r2SCAN molecular dynamics gives the recoil ejection of SiBr from the surface of Si(100)-(2×1), with one H on each dimer atom, then modified (H replaced by Br: 5.1 per nm²) (kick along the outward normal to the group SiBr as a whole, which has 3 Si-Si bonds to the surface and whose Si lies 2.08 Å below the highest atom, 1.18 nm² cell at 0 K, one trajectory after a recoil of 17.54 eV) an attractive force drawing SiBr back to the surface after 76.58 fs of 1.00 eV/Å, an attractive force drawing SiBr back to the surface after 89.65 fs of 0.50 eV/Å and an attractive force drawing SiBr back to the surface after 102.85 fs of 0.18 eV/Å.